First-principles data

Calculations on the reaction (CH3)2NNH2* → N(CH3)2* + NH2* on Mo(110) precovered with 5.3 I per nm² (1.12 nm² cell) with harmonic transition-state theory on r2SCAN+rVV10//rev-vdW-DF2 (remark: the same calculation in rev-vdW-DF2 missed its lab check on clean surfaces' barriers; the barrier may be too high, as the path starts above the reactants' lowest state; the layer rearranges into a higher form than its reference, and a lower one may exist; any barrier to entering the layer is left out; may be too fast, as any rise to the separated fragments isn't counted) yield a decadic logarithm of the reactive sticking coefficient at 300 °C in the absence of blocking by the layer of -3.3. Calculations on O2* → 2 O* over amidinate-covered Ru(0001) at a Me-amd density of 3.1 nm⁻² (1.59 nm² cell, Me-amd: N,N'-dimethylacetamidinate) with harmonic transition-state theory on optB88-vdW//rev-vdW-DF2 (remark: the same calculation in rev-vdW-DF2 missed its lab check on clean surfaces' barriers; any barrier to entering the layer is left out) yield a decadic logarithm of the reactive sticking coefficient at 300 °C in the absence of blocking by the layer of 0.0. Calculations on the reaction H2O2* → 2 OH* on Ir(111) precovered with 1.9 (MeCp) per nm² (1.61 nm² cell) with harmonic transition-state theory on rev-vdW-DF2 (remark: this method missed its lab check on clean surfaces' barriers; any barrier to entering the layer is left out; no saddle was found on the path) yield a decadic logarithm of the reactive sticking coefficient at 300 °C in the absence of blocking by the layer of 0.0.